{"formula": "a single Ir adatom on Ni(100)", "xc": "transition-state theory on RPBE", "remark": "the same calculation in r2SCAN+rVV10 missed its lab check on barriers", "single-path hopping rate in the most favourable direction at 25 °C [s⁻¹]": 3.5e-07, "single-path hopping rate in the most favourable direction at 100 °C [s⁻¹]": 0.0022, "single-path hopping rate in the most favourable direction at 250 °C [s⁻¹]": 45, "single-path hopping rate in the most favourable direction at 400 °C [s⁻¹]": 11000}
{"formula": "hydroxylated hexagonal La2O3(0001), with 10.0 OH per nm²", "case": "reaction OH* + HCOOH → O2CH* + H2O (surface group's replacement), 1.20 nm² cell", "xc": "r²SCAN+rVV10", "remark": "the product isn't quite the equation's", "ZPE(separated products) − ZPE(separated reactants) [eV]": -0.06}
{"formula": "near-interface V_Ga at HfO2/GaAs(110)", "case": "distance 3.3 Å into GaAs from interface 2, (110) lower face of GaAs meeting HfO2, site coordinated by 4 As", "xc": "r²SCAN", "remark": "one site in one model; the defect moves or rebonds away from this site; includes a wider rearrangement of the stack; not converged with the cell's size; the same calculation in HSE06 missed its lab check", "disproportionation energy U_eff for 2 D^q → D^(q+1) + D^(q−1), q = +2 [eV]": -0.55, "disproportionation energy U_eff for 2 D^q → D^(q+1) + D^(q−1), q = +1 [eV]": 0.89}
{"formula": "antipolar orthorhombic (Pbca) ZrO2 doped with 6.25 cat.% La, charge-compensated by oxygen vacancies on 1.56% of the O sites", "case": "coherent with the (111) plane of the polar phase at 0% biaxial strain, in its own most stable orientation, one SQS supercell (Zr30La2O63)", "xc": "HSE06 on r²SCAN+rVV10 geometries", "remark": "not checked against measurements", "calculated energy gap (counting any defect levels) [eV]": 5.0}
{"formula": "clean monoclinic HfO2(-111) surface", "case": "band of the symmetric C-H stretch of CH3 bonded to N (the higher in wavenumber of 2 such; 2 modes per cell) at the reacting site after the step SiMe2(NMe2)2 → SiMe2(NMe2)* + NMe2*, 1.3 nm² supercell", "xc": "r²SCAN+rVV10", "remark": "such values missed their lab check in r2SCAN+rVV10; the product may have lower forms", "mean harmonic wavenumber weighted by IR intensity [cm^-1]": 2986, "Morse estimate of the anharmonic vibrational wave number [cm^-1]": 2855, "harmonic frequency of the deuterated isotopologue (D replacing H) [cm^-1]": 2147}
{"formula": "ZB InP", "case": "Ag-for-In substitution (Ag_In), net spin moment: 1 μB for charge -1, 0 μB for charge -2", "xc": "r²SCAN + one-dimensional multiphonon theory with HSE06 coupling", "remark": "from an extrapolated curve; other routes probably dominate; such values missed their lab check badly, and real capture can be far faster", "hole capture cross section by direct multiphonon emission at room temperature for the defect in charge state -2 [cm²]": 4.4e-19}
{"formula": "rutile SnO2", "case": "Mn-for-Sn substitution (Mn_Sn), net spin moment: 4 μB for charge +1, 3 μB for charge 0", "xc": "HISS", "remark": "such values missed their lab check", "vertical transition energy for radiative electron capture, initial charge state +1 [eV]": 1.81, "vertical optical transition energy for hole ionization at q = +1 [eV]": 2.24}
{"formula": "the reaction Ni(tmeda)Cl2* → NiCl2* + tmeda* on Al-terminated Ni2Al3(10-11)", "case": "tmeda: tetramethylethylenediamine", "xc": "RPBE//rev-vdW-DF2", "remark": "may be bound too weakly, as this method favours another spin; it probably has a faster way to split; no saddle, and the path may rise further", "top of the proposed energy profile, referenced to the adsorbed reactant [eV]": 0.24, "energy of the highest point on the proposed path relative to the gas-phase reactant [eV]": -2.85}
{"formula": "bixbyite In2O3", "case": "N–vacancy complex (N_O–v_In), In site surrounded by 6 O atoms averaging 2.19 Å away, m_tot(q = +3) = 1 μB, m_tot(q = +2) = 0 μB", "xc": "r²SCAN", "remark": "it has rearranged away from the named sites; one charge is never the lowest (negative U); the same atoms are lower as another defect; one charge would lose its carrier to a band", "generalised configuration coordinate offset ΔQ between the +3 and +2 charge states [amu^½ Å]": 2.07, "maximum atomic displacement between charge states +3 and +2 [Å]": 0.11}
{"formula": "solid C8H20Sb2 (SMILES C[CH2][Sb]([CH2]C)[Sb]([CH2]C)[CH2]C)", "case": "molecular crystal in the P21/c structure, primitive cell of 4 formula units", "xc": "PBE0-D4//rev-vdW-DF2", "remark": "the same calculation in rev-vdW-DF2 missed its lab check on differences between like compounds; melting and decomposition are ignored; the crystal's bond lengths may be wrong, to judge by measurements; the crystal's vibrations may need more k-points; the crystal's structure is less sure, from a coarse mesh", "common logarithm of the equilibrium vapor pressure in Pa at 25 °C": -1.3, "common logarithm of the equilibrium vapor pressure in Pa at 100 °C": 2.2, "common logarithm of the equilibrium vapor pressure in Pa at 150 °C": 3.8, "common logarithm of the equilibrium vapor pressure in Pa at 200 °C": 5.1, "temperature at which the vapour pressure of the solid reaches 1 Torr [K]": 372}
{"formula": "an N vacancy with added O near the interface of Al2O3 on Al0.25Ga0.75N(0001)", "case": "1.5 Å into the Al0.25Ga0.75N from interface 1, the Ga face, (0001), of Al0.25Ga0.75N against Al2O3", "xc": "HSE06", "remark": "one site in one model; this method missed its lab check", "Fermi contact coupling of 69Ga at the atom carrying the most spin, charge state 0 [MHz]": 2155.7}
{"formula": "reaction Ni(tmeda)Cl2* → NiCl2* + tmeda* on Al-terminated NiAl(100)", "case": "tmeda: tetramethylethylenediamine", "xc": "harmonic transition-state theory on RPBE//rev-vdW-DF2", "remark": "may be bound too weakly, as this method favours another spin; the barrier may be far too high, as the path may not begin at the reactant's lowest pose; it probably has a faster way to split; only an estimate, as no saddle converged", "log₁₀ of the forward rate constant kf (s⁻¹) at 200 °C": 9.1, "log₁₀ of the forward rate constant kf (s⁻¹) at 300 °C": 10.1, "log₁₀ of the forward rate constant kf (s⁻¹) at 400 °C": 10.8, "log10 of the reverse rate constant in s⁻¹ at 300 °C, per site at unit coverages": 9.8, "reactive sticking coefficient at 300 °C (log10)": 0.0}
{"formula": "Sn substituting for Ir at the Σ5 (310)[001] symmetric tilt grain boundary in CsCl-type IrAl", "case": "most stable site, one solute atom per 0.85 nm²", "xc": "r²SCAN", "shortest Sn-Ir distance from the solute [Å]": 2.52, "shortest Sn-Al distance from the solute [Å]": 2.75, "Bader charge of solute Sn [e]": 0.18, "Voronoi polyhedral volume of the Sn solute atom [Å³]": 16.7}
{"formula": "amorphous InGaZnO4 quenched at 3 K/ps", "case": "O atom (bonded to 1 In and 3 Zn at 1.97 to 2.08 Å), defect-free quenched configuration #6", "xc": "HSE06 on r²SCAN geometries", "remark": "such values missed their lab check; a learned potential made the glass", "¹⁷O quadrupolar coupling constant C_Q [MHz]": -2.69}
{"formula": "amorphous indium gallium zinc oxide with an atomic ratio of In:Ga:Zn = 3:2:1", "case": "O atom (bonded to 1 In and 2 Ga; 2.71 Å from the defect) at an O vacancy (charge +2; the missing O was bonded to 1 In, 1 Ga and 1 Zn; nearest metals Ga at 2.1 Å, Zn at 2.1 Å, In at 2.2 Å, Ga at 3.1 Å and Ga at 3.3 Å)", "xc": "r²SCAN", "remark": "not checked against measurements; a learned potential made the glass; without the cell's charged background, about 0.2 eV higher per unit of positive charge; with the core hole its sign may differ", "initial-state chemical shift of the O 1s binding energy from its mean in the defect-free film [eV]": 0.58, "ΔEB(O 1s, initial state) with respect to the same site in the defect-free cell [eV]": 0.38}
{"formula": "amorphous gallium-zinc oxide (5:1 Ga:Zn)", "case": "O atom (neighbours Ga at 1.80 Å (which has 4 O), Ga at 1.82 Å (5 O), Zn at 2.09 Å (5 O); 3.04 Å from the defect) at an O vacancy (charge +2; the missing O was bonded to 3 Ga; nearest metals Ga at 2.6 Å, Ga at 2.7 Å, Ga at 2.8 Å, Ga at 3.0 Å and Ga at 3.4 Å)", "xc": "r²SCAN with a full core hole", "remark": "such values missed their lab check; a learned potential made the glass", "E_onset(with defect) − E_onset(without defect) for the same atom's O K-edge absorption [eV]": -0.30, "shift in the center of gravity of the O K-edge absorption relative to the same atom without the defect [eV]": 0.40}
{"formula": "Si-Si back-bond oxidation of edge Si(OH)F-Si on an H-saturated Si10 cluster mimicking a (100) silicon face, by H2O2 and HF in water", "case": "3 more H2O in the explicit shell, preassociated etchant at 1 mol/L, alternative to the lowest route, oxidation via several elementary steps", "xc": "LC-ωPBE-D3(BJ)/SMD//B3LYP-D4", "remark": "this method missed its lab check", "Gibbs free energy of activation ΔG‡ at 25 °C for the greatest climb from the reactants or any previously reached minimum [kJ mol⁻¹]": 88.0}
{"formula": "monolayer of MoS2", "case": "one impact of a neutral 25 eV O atom, incident along the normal, on a line that passes 1.44 Å from S at the top and 1.89 Å from S at the top, slab at 0 K", "xc": "r²SCAN molecular dynamics", "remark": "not checked against measurements; one trajectory, not a mean", "final number of broken substrate bonds": 0.00}
{"formula": "amorphous phase of Zn2SiO4", "case": "reaction Zn-O + NH3 → Zn-NH2 + H-O of one molecule with one Zn-O bond, one 3.35 Å bond, chosen for its low-lying saddle point, between the attacked Zn (bonded to 3 O) and the leaving O (bonded to 1 Si and 2 Zn, at 65°, 113° and 139° to the bond)", "xc": "PBE0-D3(BJ) on r²SCAN+rVV10 geometries", "remark": "a learned potential made the glass; the attacked bond doesn't fully break", "calculated supercell bandgap at the Γ point in the transition state [eV]": 4.67, "calculated Γ-point electronic gap of the cell in the reaction's final state [eV]": 4.86}
{"formula": "amorphous indium-zinc oxide (1:5 In:Zn)", "case": "O atom (bonded to 4 Zn; 3.88 Å from the defect) at an O vacancy (charge 0; the missing O was bonded to 1 In and 3 Zn; nearest metals Zn at 1.6 Å, Zn at 2.1 Å, Zn at 2.3 Å, In at 2.6 Å and Zn at 3.3 Å)", "xc": "r²SCAN", "remark": "such values missed their lab check; a learned potential made the glass", "¹⁷O quadrupolar coupling constant C_Q [MHz]": -2.94, "EFG tensor asymmetry": 0.59}
{"formula": "α-cristobalite SiO2(101) surface with 4.9 single silanol groups per nm²", "case": "band of the O-H stretch of OH bonded to Hf and Si (one mode per cell) at the reacting site after the step O-H* + Hf(OiPr)4 → O-Hf(OiPr)3* + iPrOH, 1.6 nm² supercell", "xc": "rev-vdW-DF2", "remark": "not checked against measurements; the product may have lower forms", "absolute IR intensity A per cell (E-field perpendicular to the surface) [km/mol]": 7.5}
{"formula": "zirconium-doped rutile GeO2 (P42/mnm), 6.25% Ge-site substitution, 2.2×10²¹ cm⁻³", "case": "periodic array of neutral dopants, at the undoped r2SCAN lattice, site symmetry mmm", "xc": "r²SCAN", "remark": "not checked against measurements", "mean Zr nearest-neighbour bond length [Å]": 2.031, "smallest first-neighbour distance around zirconium [Å]": 2.028, "longest Zr nearest-neighbor bond length [Å]": 2.038, "magnitude of the Zr off-centring from the lattice site [Å]": 0.00, "mean undoped-host bond length at the substitution site [Å]": 1.888}
{"formula": "one Mn atom on suspended single-layer 1T-SnS2 with a closest-spaced pair of V_S, one per face", "case": "at the minimum-energy position", "xc": "r²SCAN+rVV10", "remark": "a lower state that displaces an atom of the sheet isn't counted", "distance from the sheet's mid-plane [Å]": 2.48, "closest Mn–Sn distance [Å]": 2.81}
{"formula": "bare Ru(0001)", "case": "band of the C-C stretch of CH bonded to two C and Ru (mixed with the bend of CH bonded to two C and Ru; the highest in wavenumber of 4 such; one mode per cell) at the reacting site after the step C5H5* → C5H4* + H* (earlier: Cp is adsorbed alone), 1.0 nm² cell", "xc": "PBEsol", "remark": "the product may have lower forms", "mean bond length ⟨r⟩ of the stretching bonds [Å]": 1.429}
{"formula": "TiC", "sg": "Fm-3m", "case": "La diffusion by exchange with a vacancy, replacing titanium, with a titanium-site vacancy as its partner", "xc": "optB86b-vdW on r²SCAN geometries", "remark": "not checked against measurements", "solute–vacancy binding enthalpy at 0 K (positive when the pair is bound) [eV]": 3.43}
{"formula": "homogeneous gas reaction in which TiHCl3 and BH3 swap ligands to yield TiH2Cl2 and BH2Cl", "xc": "r²SCAN-D4//ωB97X-D3(BJ)", "remark": "not checked against measurements", "ΔH_rxn at 298 K [kJ mol⁻¹]": 105.4}
{"formula": "ordered Hf0.5Zr0.5O2", "sg": "Pc", "case": "Ta–Y complex (Ta_Hf–Y_Hf), polar orthorhombic phase, Hf and Zr in alternate (001) planes, charge +1, spin 1/2, about C1 symmetry, nucleus: Ta with 7 O at 1.93 to 2.20 Å, part of the defect, 4.32 Å from the atom with the most spin", "xc": "DD-PBE0 on HSE06 geometries", "remark": "transition-metal guests' couplings missed their lab check; a lower, rearranged state exists; the PAW potential made test molecules' isotropic parts too large; the isotropic part lacks core polarization", "isotropic hyperfine coupling constant of ¹⁸¹Ta [MHz]": 0.43}
{"formula": "Mo(110) covered by a half-monolayer O adlayer in threefold hollows, (2×1) periodicity", "case": "one impact of a neutral 35 eV Ar atom, normal-incidence trajectory aimed 0.1 Å off the highest atom (O), 0.10 Å from O at height 1.1 Å above the top and 1.65 Å from top-level Mo, slab at 0 K", "xc": "r²SCAN molecular dynamics", "remark": "not checked against measurements; one trajectory, not a mean", "final translational energy E_f of scattered Ar [eV]": 2.53, "E_out/Ein for reflected Ar [%]": 7.2, "final polar angle of the scattered Ar atom relative to the surface normal [deg]": 4, "lab-frame scattering angle of reflected Ar w.r.t. its incident direction [deg]": 176}
{"formula": "SiC", "sg": "P63mc", "case": "interstitial N at the Si core of the basal 90° Shockley partial, 4H polytype, Burgers vector 1/3⟨1-100⟩, line along ⟨11-20⟩, glide plane (0001), core structure: glide set, with the single-period reconstruction, one defect per 12.3 Å of line", "xc": "dielectric-dependent r²SCAN hybrid on r²SCAN geometries", "remark": "the same calculation in r2SCAN missed its lab check in Si", "binding energy to the dislocation in charge state 0 (positive = attractive) [eV]": 3.69}
{"formula": "second transition state in the aqueous cleavage of the Si-Si bond of Si(OH)F-Si on an edge of a ten-atom cage cut from silicon and capped with H, as on a (100) face (a cluster model of silicon) by HF with H3O⁺", "case": "3 further explicit waters, etchant at 1 mol/L, its parts already together, associative path; at this point: Si-Si breaks and H transfer", "xc": "B3LYP-D4/C-PCM", "Si–Si distance to the leaving group [Å]": 3.513, "magnitude of the imaginary vibrational frequency [cm^-1]": 53}
{"formula": "otherwise adsorbate-free GaN(10-10) surface", "case": "reaction OH* + H* → O* + H2(g) (elimination from an adsorbed fragment; the group's H leaves with the other site's H, and its O atom bonds to that site) at two bonded surface atoms (Ga-OH and N-H), surface cell area 1.32 nm²", "xc": "r²SCAN+rVV10", "change in activation barrier due to zero-point energy [eV]": -0.25, "ZPE contribution to the reaction energy, taken to the separated products [eV]": -0.33}
{"formula": "gas-phase protolysis Mo((CH3)3CN)2Cl2 + N2H4 → Mo((CH3)3CN)2(NH2NH)Cl + HCl", "xc": "transition-state theory with Eckart tunneling on PW6B95-D3(BJ)//ωB97X-D3(BJ)", "remark": "the same calculation in ωB97M-V missed its lab check on rates", "log10 k_HPL at 100 °C (k in cm³/molecule/s)": -18.5, "log10 k_HPL at 200 °C (k in cm³/molecule/s)": -17.6, "log10 k_HPL at 300 °C (k in cm³/molecule/s)": -17.1, "log10 k_HPL at 400 °C (k in cm³/molecule/s)": -16.7}